{"formula": "Ba2Zn3As2O2", "sg": "I4/mmm", "xc": "r²SCAN", "magnetic moment [μB/atom]": 0.00}
{"formula": "Ba(N₃)₂", "sg": "C2/m, #12", "xc": "r²SCAN", "magnetic moment [μB/atom]": 0.00}
{"formula": "LaMg2", "sg": "P63/mmc", "xc": "r²SCAN", "magnetic moment [μB/atom]": 0.00}
{"formula": "Tl2Ga2Sb2O7", "sg": "P-3m1", "xc": "r²SCAN", "magnetic moment [μB/atom]": 0.00}
{"formula": "Na₂B₂O₃(OH)₂", "sg": "C2, #5", "xc": "r²SCAN", "magnetic moment [μB/atom]": 0.00}
{"formula": "KInF₄", "sg": "Cmc2₁, #36", "xc": "r²SCAN", "magnetic moment [μB/atom]": 0.00}
{"formula": "SrSiF6", "sg": "R-3m", "xc": "r²SCAN+rVV10", "magnetic moment [μB/atom]": 0.00}
{"formula": "TiOF₂", "sg": "Cmcm, #63", "xc": "r²SCAN+rVV10", "magnetic moment [μB/atom]": 0.00}